Calculated properties

a-InZnO (In:Zn = 1:2), O atom (bonded to 3 In; 3.75 Å from the defect) at an O vacancy holding one H (charge -1; as H on metal; the missing O was bonded to 2 In and 2 Zn; nearest metals Zn at 1.9 Å, In at 1.9 Å, Zn at 2.4 Å, In at 2.6 Å and Zn at 3.0 Å)
functional: r2SCAN
remark: such values missed their lab check; a learned potential made the glass; it may ionize in a larger cell; metals trap two of the electrons, and in HSE06 such forms are almost never as stable as charge +1
¹⁷O QCC (C_Q): 4.01 MHz
EFG asymmetry parameter η: 0.71